| Crystal | Space group | System | Theory | Remark | N adsorption energy (RPBE) [eV] |
|---|---|---|---|---|---|
| trigonal TiRu₂OsAl₂ | P-3m1, No. 164 | - | RPBE | - | -1.04 |
| Mo2ReSi | P42/mmc | (211) surface | RPBE | - | -1.46 |
| hexagonal Lu₂Co₃Ga | P6₃/mmc, No. 194 | (10-12) face | RPBE | - | -1.14 |
| monoclinic La₂CoOsAl₄ | P2₁/m, No. 11 | (001) face | RPBE | - | -1.15 |
| rhombohedral TiMnNi₄Cu₃Al₅ | R3m, No. 160 | (11-20) face | RPBE | - | -0.94 |
| rhombohedral Y₂Mg₂Si₂Te | R3m, No. 160 | (11-20) face | RPBE | - | -0.77 |
| hexagonal Th₂Co₃Ga | P6₃/mmc, No. 194 | (10-12) face | RPBE | - | -1.15 |
| monoclinic Er₂Ru₂Sn | C2/c, No. 15 | (11-1) face | RPBE | - | -0.93 |
| tetragonal SrTiN₂ | P4/nmm, No. 129 | (100) face | RPBE | - | 0.99 |
| trigonal Li₂₄BeZn₇P₄ | P3m1, No. 156 | (0001) face | RPBE | - | -1.38 |
| orthorhombic CaMg₆Cu₆ | Immm, No. 71 | (011) face | RPBE | - | -0.22 |
| tetragonal La₁₁Se₈S₈ | P-4, No. 81 | (001) face | RPBE | - | 0.06 |
| hexagonal LaCuZn₄ | P-6m2, No. 187 | (10-10) face | RPBE | - | -1.08 |
| monoclinic TaWB₂ | C2/m, No. 12 | - | RPBE | −1.33 eV and −0.90 eV on other faces | -1.14 |
| monoclinic Ca₂Y₄NiGaGe₄ | P2₁/m, No. 11 | (001) face | RPBE | - | -1.22 |
| monoclinic Sc₃SiTe₂ | C2/m, No. 12 | - | RPBE | - | -0.79 |
| orthorhombic Ba₅Ga₂ | Ibam, No. 72 | (211) face | RPBE | relaxed again to an a axis 7% longer than its try's | -1.05 |
| orthorhombic Sc₂SnO | Pnma, No. 62 | (210) face | RPBE | - | -1.20 |
| tetragonal Zr₂Co₂In | P4/mbm, No. 127 | (201) face | RPBE | - | -1.38 |
| cubic Th₄Ge₃Bi | Pm-3m, No. 221 | (100) face | RPBE | - | -0.89 |
| Sc32RuBi15Sb16 | Pm-3m | (100) surface | RPBE | - | -1.92 |
| orthorhombic vanadium monoxide | Pmmn, No. 59 | (010) face | RPBE | - | -0.41 |
| orthorhombic Ba₁₀Ga₄O | I222, No. 23 | (211) face | RPBE | relaxed again to a volume 13% larger than its try's | -1.00 |
| Co2P | Pnma | (210) surface | RPBE | - | -0.21 |
| TaMoB2 | P21/m | - | RPBE | - | -1.32 |
| rhombohedral ordered Hf₀.₅Ti₀.₅C | R-3m, No. 166 | (10-14) face | RPBE | - | -0.06 |
| tetragonal VNi₁₂CuZn₂ | P4/mmm, No. 123 | (221) face | RPBE | - | -0.68 |
| Ti3Se2S2 | C2/m | (101) surface | RPBE | - | 0.71 |
| orthorhombic LaNiCu | Pnma, No. 62 | (101) face | RPBE | - | -0.66 |
| cubic Ce₃Ni₃Sb₄ | I-43d, No. 220 | (110) face | RPBE | - | -0.52 |
| rhombohedral Sr₂Ir₅Ga₂ | R-3m, No. 166 | - | RPBE | −0.86 eV and −0.61 eV on other faces | -1.24 |
| orthorhombic SmCoAl | Pnma, No. 62 | (101) face | RPBE | - | -1.05 |